Simulation summary

Pb2LiCuS2F2 [P-4m2] (-2.4% biaxial strain in the (001) plane) was studied in GGA-PBEsol, where its cell volume per atom equals 16 A^3/atom. Within r2SCAN+D3(BJ), C10H6Cl2N2S2 [P-1] (remark: doubtful) is found to have a harmonic mean of the directional hole effective masses of 5.971 mₑ. Within r2SCAN+rVV10, TiMn2Se6 [P-3m1] (at 1 GPa) is found to have a total magnetic moment per atom of 0.7 Bohr magnetons per atom. Hf2Ti4NiSb [Pm] (+0.8% biaxial strain in the (100) plane) was studied in GGA-PBEsol, where its density of states within about 0.2 eV of the Fermi energy equals 0.982 states/eV per atom, its E(ε) − E(0) equals 1.710 meV per atom and its mean in-plane stress (negative in compression) equals 1.933 GPa. PICl6 [P-421m] was studied in r2SCAN-L (remark: doubtful: it includes the strain energy of another functional's geometry), where its formation energy per atom equals -0.6 eV per atom. Within vdW-DF-cx, TiBrI2 [Ama2] (+2% uniaxial strain along [010]) (remark: doubtful: the k-mesh, or the interpolation on it, may be too coarse) is found to have a total magnetic moment per atom of 0.1 Bohr magnetons per atom. Within HSE, CoSc2O [R-3m] is found to have a lowest optical phonon frequency at Γ (imaginary shown as negative) of 139.4 cm-1. Within r²SCAN, MoRu [Pm-3m] (remark: doubtful: the cell is unstable against strain in DFT) is found to have a second-order elastic constant C11 of 215.2 GPa, a second-order elastic constant C12 of 297.4 GPa and a second-order elastic constant C44 of 109.6 GPa. Zr4FeNiSb2 [Pm] was studied in GGA-PBEsol, where its cell volume per atom equals 19 A^3/atom. CrAu6In [P4/mmm] (spins alternating (100) planes) was studied in r2SCAN-L, where its density of states within about 0.4 eV of the Fermi energy equals 0.406 states/eV per atom and its highest spin magnetic moment among all atomic sites equals 3.854 μ_B. Within HSEsol, SnPtO4 [Cmmm] (+1.5% biaxial strain in the (100) plane) is found to have a calculated band-gap energy of 1.5 eV. Within HSE, LiNbO3-type ZnPbO3 is found to have a cell volume per atom of 12 A^3/atom. KNCO [R3m] was studied in optB88-vdW, where its cell volume per atom equals 20 A^3/atom. Within SG4, Ta4Mo [R-3m] is found to have a second-order elastic constant C33 of 343.2 GPa, a second-order elastic constant C44 of 81.45 GPa, a Poisson's ratio ν_H in the Hill approximation of 0.344, a speed of sound (longitudinal, polycrystalline) of 4.528 km s⁻¹, a v_t (polycrystal) of 2.210 km s⁻¹ and a θ_D from the mean sound velocity of 286.4 K. C6H4ClNO [P21] (+2% biaxial strain in the (100) plane, other dimensions held) was studied in r2SCAN+D4, where its E(ε) − E(0) equals 0.605 meV per atom and its mean in-plane stress (negative in compression) equals 0.385 GPa. Experiment gives Fe3Si (Fm-3m) a saturation moment per atom of 1.27 μB (D0_3, 6.5 K, bulk, prepared at 800 C). Within r2SCAN+SOC, Fe3Si [Fm-3m] is found to have a total magnetic moment per atom of 1.7 Bohr magnetons per atom.